Formula & Symmetry & Case & Method & Remark & Result \\
\hline
cubic Cu$_2$Co(110) surface & Fm$\bar{3}$m, No. 225 & thickness t = 3.9 Å & PBEsol & - & electronic density of states near the Fermi level (within about 0.2 eV) 1.578 states/eV per atom; spin polarization near the Fermi level -82.70 %; maximum local spin moment 1.793 Bohr magnetons \\
monoclinic PtIrSi$_2$(010) surface & P2$_1$/m, No. 11 & thickness t = 5.3 Å & PW91 & - & electronic density of states near the Fermi level (within about 0.2 eV) 0.440 states/eV per atom \\
tetragonal FeMn(101) surface & P4/mmm, No. 123 & thickness t = 5.9 Å & LDA & doubtful & electronic density of states near the Fermi level (within about 0.2 eV) 2.151 states/eV per atom \\
tetragonal Pb$_4$Pt(101) surface & P4/nbm, No. 125 & thickness t = 8.9 Å & PBE & - & electronic density of states near the Fermi level (within about 0.2 eV) 0.516 states/eV per atom \\
orthorhombic Al$_2$Mg(100) surface & Cmcm, No. 63 & thickness t = 8.3 Å & r²SCAN & doubtful & electronic density of states near the Fermi level (within about 0.2 eV) 0.330 states/eV per atom \\
tetragonal Al$_2$AgCo(110) surface & P4/mmm, No. 123 & thickness t = 6.0 Å & LDA & - & electronic density of states near the Fermi level (within about 0.2 eV) 0.786 states/eV per atom; spin polarization near the Fermi level -9.36 %; maximum local spin moment 0.189 Bohr magnetons \\
hexagonal AuLi$_2$P(0001) surface & P6$_3$/mmc, No. 194 & thickness t = 7.8 Å & PBEsol & - & electronic density of states near the Fermi level (within about 0.2 eV) 0.089 states/eV per atom \\
L21-AlNi$_2$Ti(110) surface & - & thickness t = 8.3 Å & PBEsol & - & electronic density of states near the Fermi level (within about 0.2 eV) 0.739 states/eV per atom \\
TiC & P63/mmc & - & PBE & - & electronic density of states near the Fermi level (within about 0.2 eV) 0.128 states/eV per atom \\
tetragonal Co$_3$Fe$_2$(001) surface & I4/mmm, No. 139 & thickness t = 21.2 Å & PBE & - & electronic density of states near the Fermi level (within about 0.2 eV) 0.679 states/eV per atom; spin polarization near the Fermi level -54.09 %; maximum local spin moment 2.733 Bohr magnetons \\
osbornite (titanium mononitride) & - & (001)-oriented surface, thickness t = 6.3 Å & rev-vdW-DF2 & - & electronic density of states near the Fermi level (within about 0.2 eV) 0.403 states/eV per atom \\
orthorhombic Co$_2$MoTa(110) surface & Pmmm, No. 47 & thickness t = 8.6 Å & r²SCAN & - & electronic density of states near the Fermi level (within about 0.2 eV) 1.139 states/eV per atom \\
monoclinic ordered FeGe$_{0.5}$Si$_{0.5}$(100) surface & P2$_1$, No. 4 & thickness t = 13.7 Å & PBE & - & electronic density of states near the Fermi level (within about 0.2 eV) 0.920 states/eV per atom; spin polarization near the Fermi level -47.94 %; maximum local spin moment 2.017 Bohr magnetons \\
L12 Au$_3$Li(111) surface & - & thickness t = 9.2 Å & PBEsol & doubtful & electronic density of states near the Fermi level (within about 0.2 eV) 0.300 states/eV per atom \\
C49 TiSi2 & Cmcm & (100) surface, 7.1 Å film & PBE & - & electronic density of states near the Fermi level (within about 0.2 eV) 0.640 states/eV per atom \\
D022 titanium trialuminide(100) surface & - & thickness t = 7.6 Å & WC & - & electronic density of states near the Fermi level (within about 0.2 eV) 0.730 states/eV per atom \\
LaNi2P2 & I4/mmm & (100) surface, 6.0 Å film & PBE & - & electronic density of states near the Fermi level (within about 0.2 eV) 0.857 states/eV per atom \\
orthorhombic VTiSi$_4$(110) surface & F222, No. 22 & thickness t = 8.1 Å & PBEsol & - & electronic density of states near the Fermi level (within about 0.2 eV) 0.673 states/eV per atom \\
monoclinic Ni$_2$Pt$_2$MoTi(010) surface & Cm, No. 8 & thickness t = 4.1 Å & LDA & - & electronic density of states near the Fermi level (within about 0.2 eV) 1.221 states/eV per atom \\
hcp Fe & P63/mmc & - & LDA (VWN) & - & electronic density of states near the Fermi level (within about 0.2 eV) 1.185 states/eV per atom; avg. Fermi velocity v$_F$ 3.816 10⁵ m/s \\
monoclinic Al$_5$Cd(001) surface & P2/m, No. 10 & thickness t = 14.4 Å & WC & - & electronic density of states near the Fermi level (within about 0.2 eV) 0.412 states/eV per atom \\
monoclinic TaTiGeSi$_3$ & C2, No. 5 & - & AM05 & - & electronic density of states near the Fermi level (within about 0.2 eV) 0.257 states/eV per atom \\
rhombohedral Si$_3$C(11$\bar{2}$0) surface & R3m, No. 160 & thickness t = 6.8 Å & PBE & - & electronic density of states near the Fermi level (within about 0.2 eV) 0.263 states/eV per atom \\
orthorhombic NiIrSi$_2$ & Pmc2$_1$, No. 26 & - & PBE & - & electronic density of states near the Fermi level (within about 0.2 eV) 0.339 states/eV per atom; G$_{VRH}$ 78.79 GPa; Hill Young's modulus E$_H$ 207.2 GPa \\
monoclinic MoNbAs$_2$(010) surface & P2$_1$/m, No. 11 & thickness t = 3.5 Å & LDA & - & electronic density of states near the Fermi level (within about 0.2 eV) 1.303 states/eV per atom \\
tetragonal ferrous selenide & P4/nmm, No. 129 & sheet, 3-layer slab & LDA & doubtful & electronic density of states near the Fermi level (within about 0.2 eV) 0.728 states/eV per atom \\
HfSeTe & P3m1 & - & PBE & - & electronic density of states near the Fermi level (within about 0.2 eV) 0.203 states/eV per atom; avg. Fermi velocity v$_F$ 4.161 10⁵ m/s \\
tetragonal Au$_4$Mn(110) surface & I4/m, No. 87 & thickness t = 13.6 Å & LDA & - & electronic density of states near the Fermi level (within about 0.2 eV) 0.407 states/eV per atom; spin polarization near the Fermi level -27.67 %; maximum local spin moment 3.931 Bohr magnetons \\
ordered Ba$_{0.5}$Sr$_{0.5}$ & - & (010) film, ~13 Å thick ({110} of the parent cubic lattice), outermost Ba replaced by K & PBEsol & - & electronic density of states near the Fermi level (within about 0.2 eV) 1.163 states/eV per atom \\
rhombohedral cobalt aluminide & R$\bar{3}$m, No. 166 & - & LDA & - & electronic density of states near the Fermi level (within about 0.2 eV) 1.031 states/eV per atom; avg. Fermi velocity v$_F$ 3.210 10⁵ m/s; spin polarization near the Fermi level -12.02 %; maximum local spin moment 0.471 Bohr magnetons \\
cubic AlAgLi$_2$(110) surface & F$\bar{4}$3m, No. 216 & thickness t = 6.6 Å & PBE+D4 & - & electronic density of states near the Fermi level (within about 0.2 eV) 0.421 states/eV per atom \\
TaW2N3 & P-62m & (10-10) surface, 4.3 Å film & PBEsol & doubtful & electronic density of states near the Fermi level (within about 0.2 eV) 0.877 states/eV per atom \\